First-principles data

## CdMg4Se5 (P3m1)
r2SCAN+rVV10 results
m_h* (ab plane): 0.74 m₀